Simulation summary

- reaction N2H4* + F* → NH2NH* + HF* on the Ir(111) surface: RPBE//rev-vdW-DF2 (remark: a lower minimum lies just before the saddle; the top lies below the separated reactants or products) activation barrier from the separately adsorbed reactants -0.20 eV
- Si30C10O55H30 model of organosilicate glass (SiCOH) with a methyl-to-silicon ratio of 1:3, reaction Si-O + H2 → Si-H + H-O of one molecule with one Si-O bond, one representative site, d(Si–O) = 1.6 Å, ∠Si–O–Si = 164°, attacked Si bound to 4 O, leaving O to 2 Si: r2SCAN+rVV10 (remark: barely checked against measurements; the glass is a bond-switching model; probably about 0.2 eV too low, to judge by coupled cluster on molecules) transition-state energy (relative to the free gas and the empty glass) 2.68 eV, activation barrier (from the molecule's lowest state beside the bond) 2.74 eV
- gas-phase reaction RuO4 + SiH3NHSiH3 → RuO3(N(SiH3)2)(OH), second reactant: a molecular model of an imide bridge; surface modeled: silicon nitride: ωB97X-V (remark: a species has a lower, rearranged form) Hirshfeld charge on the Ru in the product 1.01 e
- P63mc ZnO containing 1.2×10²¹ cm⁻³ of La_Zn substitutional defects (2.78% of Zn sites), neutral dopants on a regular lattice, r2SCAN cell of the dopant-free crystal, SOC off: HSE06 on r2SCAN geometries (remark: this method missed its lab check) computed change in the band gap on doping (between the host-like band edges) -0.061 eV